Computed values

amorphous In-Ga-Zn oxide (In:Ga:Zn = 2:3:1), metal with a share of the trapped electrons at interstitial H (charge -1; with two electrons trapped on metals); r2SCAN ΔSCF (remark: not checked against measurements; a learned potential made the glass; without the cell's charged background, about 0.2 eV higher per unit of positive charge; some sites may ionize in a larger cell; some sites aren't minima in HSE06; some sites include a lasting rearrangement of the glass; most sites are probably less stable than at charge +1); core-level In 3d binding-energy shift (relative to its element's mean in the defect-free film, mean over 33 sites where that is In) -0.50 eV; core-level In 3d binding-energy shift (relative to its element's mean in the defect-free film, lowest of 33 sites where that is In) -1.33 eV; core-level In 3d binding-energy shift (relative to its element's mean in the defect-free film, highest of 33 sites where that is In) -0.01 eV; core-level In 3d binding-energy shift (relative to its element's mean in the defect-free film, mean over the 7 sites where it's bonded to 3 O) -0.41 eV; core-level In 3d binding-energy shift (relative to its element's mean in the defect-free film, mean over the 22 sites where it's bonded to 4 O) -0.53 eV; core-level In 3d binding-energy shift (relative to its element's mean in the defect-free film, mean over the 4 sites where it's bonded to 5 O) -0.46 eV
amorphous InZnO_x (In/Zn = 2/1), In atom (neighbours O at 2.15, 2.16, 2.26, 2.26, 2.29 and 2.35 Å; nearest metal In at 3.12 Å), no defects, quench #5; LAK ΔSCF on r2SCAN geometries (remark: not checked against measurements; a learned potential made the glass); core-level In 3d binding-energy shift (relative to its element's mean in the defect-free film) 0.19 eV
amorphous phase of In-Ga-Zn-O with 10:1:1 cation stoichiometry, In atom (neighbours O at 2.08, 2.10, 2.16 and 2.17 Å; H at 1.89 Å; nearest metal Ga at 3.22 Å; 1.89 Å from the defect) at two interstitial H from a split H2 (charge 0; as one H on metal and a hydroxyl; the metals nearest to either H are In at 1.9 Å, In at 2.0 Å, In at 2.5 Å, In at 2.6 Å and In at 2.7 Å); LAK ΔSCF on r2SCAN geometries (remark: not checked against measurements; a learned potential made the glass); core-level In 3d binding-energy shift (relative to its element's mean in the defect-free film) 0.12 eV
amorphous In2O3, In atom (neighbours O at 2.05, 2.07 and 2.10 Å; H at 1.75 Å; nearest metal In at 3.40 Å; 1.75 Å from the defect) at interstitial H (charge -1; as H on metal; nearest metals In at 1.7 Å, In at 2.2 Å, In at 2.6 Å, In at 2.8 Å and In at 2.9 Å); HSE06 ΔSCF on r2SCAN geometries (remark: not checked against measurements; a learned potential made the glass; usually not the lowest form at this charge; without the cell's charged background, about 0.2 eV higher per unit of positive charge); core-level In 3d binding-energy shift (relative to its element's mean in the defect-free film) 0.09 eV